First-principles data

At the r2SCAN+rVV10 level, Sr2TaSnO6 [C2/m] (remark: doubtful: it includes the strain energy of another functional's geometry) shows a ΔEf of -2.9 eV atom⁻¹.